{"formula": "ZrTi4N5", "sg": "C2/m", "case": "Sn substituting for Ti (site 2 of 2), 1 in 12", "xc": "r2SCAN", "electronic density of states near the Fermi level (within about 0.4 eV) [states/eV per atom]": 0.387}
{"formula": "lead (Pb)", "sg": "No. 229", "xc": "LDA", "electronic density of states near the Fermi level (within about 0.4 eV) [states/eV per atom]": 0.527}
{"formula": "VGe₃", "sg": "No. 223", "xc": "rSCAN", "electronic density of states near the Fermi level (within about 0.4 eV) [states/eV per atom]": 0.504, "spin polarization near the Fermi level [%]": -5.69, "largest atomic spin magnetic moment [μB]": 1.872}
{"formula": "Au3AgIn", "sg": "P3m1", "case": "neutral Au vacancy (next to 3 Ag, 6 Au and 2 In), 30-atom cell", "xc": "PBE", "electronic density of states near the Fermi level (within about 0.4 eV) [states/eV per atom]": 0.282}
{"formula": "Si₅C", "sg": "No. 12", "xc": "PBEsol", "electronic density of states near the Fermi level (within about 0.4 eV) [states/eV per atom]": 0.116}
{"formula": "Ag9Au5", "sg": "P3m1", "xc": "PBEsol", "remark": "doubtful", "electronic density of states near the Fermi level (within about 0.4 eV) [states/eV per atom]": 0.281}
{"formula": "SiSn", "sg": "No. 119", "case": "gallium at the tin position (next to 2 Si and 2 Sn), doped with 6.67% gallium", "xc": "PBEsol", "electronic density of states near the Fermi level (within about 0.4 eV) [states/eV per atom]": 0.172}
{"formula": "YB6", "sg": "Pm-3m", "case": "neutral B vacancy, 28-atom cell", "xc": "r2SCAN", "electronic density of states near the Fermi level (within about 0.4 eV) [states/eV per atom]": 0.136}
{"formula": "Pd₆SiGe₂", "sg": "No. 174", "xc": "PBE", "electronic density of states near the Fermi level (within about 0.4 eV) [states/eV per atom]": 0.227}
{"formula": "Sn₂CGe", "sg": "No. 8", "case": "gallium at the tin position (next to 1 C), sublattice concentration 1/18", "xc": "r2SCAN", "electronic density of states near the Fermi level (within about 0.4 eV) [states/eV per atom]": 0.080}
{"formula": "SrLiSn", "sg": "No. 194", "case": "indium at the tin position, doped with 8.33% indium", "xc": "RPBE", "electronic density of states near the Fermi level (within about 0.4 eV) [states/eV per atom]": 0.240}
{"formula": "Hg₃SI", "sg": "No. 221", "xc": "PBEsol", "remark": "doubtful", "electronic density of states near the Fermi level (within about 0.4 eV) [states/eV per atom]": 0.344}
{"formula": "Mg4Ag5Cd", "sg": "P4/mmm", "case": "In substituting for Mg (site 1 of 2), 25% In", "xc": "PBEsol", "electronic density of states near the Fermi level (within about 0.4 eV) [states/eV per atom]": 0.260}
{"formula": "titanium disulfide (TiS₂)", "case": "atomically thin sheet", "xc": "PW91", "electronic density of states near the Fermi level (within about 0.4 eV) [states/eV per atom]": 0.167}
{"formula": "NbMo₃Se₈", "sg": "No. 25", "case": "neutral selenium vacancy defect (site 3 of 4), supercell of 24 atoms", "xc": "PBE+D3(BJ)", "electronic density of states near the Fermi level (within about 0.4 eV) [states/eV per atom]": 0.383}
{"formula": "rock salt lanthanum arsenide", "case": "calcium at the lanthanum position, doped with 12.5% calcium", "xc": "PBE+D3(BJ)", "electronic density of states near the Fermi level (within about 0.4 eV) [states/eV per atom]": 0.326}
{"formula": "La₂Pd₃IrGe₄", "sg": "No. 99", "case": "zinc at the germanium position (next to 2 Ir and 2 Pd), doped with 25% zinc", "xc": "SCAN", "electronic density of states near the Fermi level (within about 0.4 eV) [states/eV per atom]": 0.582}
{"formula": "Si₃C₂Ge", "sg": "No. 119", "case": "phosphorus at the carbon position, sublattice concentration 1/10", "xc": "PBE", "electronic density of states near the Fermi level (within about 0.4 eV) [states/eV per atom]": 0.198}
{"formula": "MAX-phase Ti₂CGe", "case": "silicon at the carbon position, doped with 25% silicon", "xc": "r2SCAN", "electronic density of states near the Fermi level (within about 0.4 eV) [states/eV per atom]": 0.509}
{"formula": "NbSi₂C₃", "sg": "No. 156", "case": "boron at the carbon position (next to 1 Nb and 3 Si), sublattice concentration 1/12", "xc": "PBEsol", "electronic density of states near the Fermi level (within about 0.4 eV) [states/eV per atom]": 0.328}
{"formula": "PtTe", "sg": "No. 166", "case": "neutral platinum vacancy defect, -1% biaxial strain in the (0001) plane, 28-atom supercell", "xc": "PBE", "electronic density of states near the Fermi level (within about 0.4 eV) [states/eV per atom]": 0.479}
{"formula": "Ti₃Co₂PdGe₃", "sg": "No. 38", "xc": "LDA", "electronic density of states near the Fermi level (within about 0.4 eV) [states/eV per atom]": 0.831, "largest atomic spin magnetic moment [μB]": 0.003}
{"formula": "InGaP₂", "sg": "No. 166", "case": "neutral gallium antisite on the phosphorus site, supercell of 28 atoms", "xc": "r2SCAN", "electronic density of states near the Fermi level (within about 0.4 eV) [states/eV per atom]": 0.275}
{"formula": "C15 NaPt₂", "sg": "No. 227", "case": "neutral sodium vacancy defect, supercell of 24 atoms", "xc": "r2SCAN", "remark": "doubtful", "electronic density of states near the Fermi level (within about 0.4 eV) [states/eV per atom]": 0.444}